Simulation summary

formula  symmetry  case  method  DOS near EF (about ±0.4 eV) [states/eV per atom]
Ag3In  P63/mmc  Zn substituting for In, 1 in 6  v2-sregTM  0.312